Simulation summary

We ran rev-vdW-DF2 on benzaldehyde adsorbed on bare Ru(0001) (coverage 0.99 per nm², intact) and found that its d_min(C_ads-Ru_surf) is 2.14 Å.